Calculated properties

With PBEsol, we obtain for Al2NP [P3m1] a lattice constant a of 3.455 Å, a lattice constant c of 5.781 Å, a density of 2.749 g/cm³ and a mean distance to the nearest neighbour of 2.024 Å.